Computed values

## (111) face of bare platinum, ordered monolayer of the thiol C12H23F3S (R-SH → RS* + ½ H2, R = 12,12,12-trifluorododecyl), molecular coverage 4.28 nm⁻², 2 per periodic cell
rev-vdW-DF2 results
N_gauche in the tails: 0 per cell
average number of molecule–surface bonds: 2 per molecule
mean bond length between adsorbate S and surface Pt: 2.31 Å

## (111) face of bare aluminum, ordered monolayer of the sulfonic acid C4H10O3S (R-SO3H → RSO3* + ½ H2, R = butyl), molecular coverage 4.15 nm⁻², 2 per periodic cell
rev-vdW-DF2 results
N_gauche in the tails: 0 per cell
average number of molecule–surface bonds: 2 per molecule
mean bond length between adsorbate O and surface Al: 1.95 Å

## 4H-SiC(0001), with one OH on each top Si atom, ordered monolayer of the aminosilane C8H21NSi (O-H* + R-SiMe2(NMe2) → O-SiMe2R* + HNMe2, R = butyl), molecular coverage 2.44 nm⁻², 1 per periodic cell
rev-vdW-DF2 results
remark: on the hexagonally stacked one of this polytype's two terraces
N_gauche in the tails: 1 per cell
average number of molecule–surface bonds: 1 per molecule
adsorbate silicon to surface oxygen bond length: 1.68 Å

## (110) face of bare molybdenum, ordered monolayer of the alcohol C4H10O (R-OH → RO* + ½ H2, R = butyl), molecular coverage 4.77 nm⁻², 1 per periodic cell
rev-vdW-DF2 results
N_gauche in the tails: 0 per cell
average number of molecule–surface bonds: 3 per molecule
mean bond length between adsorbate O and surface Mo: 2.21 Å

## bare GaN(10-10), ordered monolayer of the sulfonic acid C18H38O3S (R-SO3H → RSO3* + H*, R = octadecyl, H* on a surface anion), 4.06 molecules per nm², 2 per cell
rev-vdW-DF2 results
N_gauche in the tails: 0 per cell
average number of molecule–surface bonds: 1.5 per molecule
mean bond length between adsorbate O and surface Ga: 1.97 Å

## (110) face of bare tantalum, ordered monolayer of the sulfonic acid C4H10O3S (R-SO3H → RSO3* + ½ H2, R = butyl), molecular coverage 4.35 nm⁻², 1 per periodic cell
rev-vdW-DF2 results
N_gauche in the tails: 0 per cell
average number of molecule–surface bonds: 3 per molecule
mean bond length between adsorbate O and surface Ta: 2.27 Å

## bare wurtzite ZnO(10-10), ordered monolayer of the carboxylic acid C12H25NO2 (R-COOH → RCOO* + H*, R = 11-aminoundecyl, H* on a surface anion), 4.47 molecules per nm², 3 per cell
rev-vdW-DF2 results
N_gauche in the tails: 0 per cell
average number of molecule–surface bonds: 1.33 per molecule
mean bond length between adsorbate O and surface Zn: 1.97 Å